Simulation summary

Crystal	Symmetry	Case	Method	Result
BeZn2Se3	Imm2, orthorhombic	with the lattice vectors of BeZn2S3	HISS+SOC	theoretical band gap 3.4 eV
BaAg2PtSi	I4mm, tetragonal	-	PET-OMAD-S (machine-learned potential)	min. optical phonon freq. at Γ (imag. as negative) 73.05 1/cm